DFT results

With DFT (PBEsol), we obtain for Fr2NbBr6 [Fm-3m] a V/N of 34.6 Å3/atom.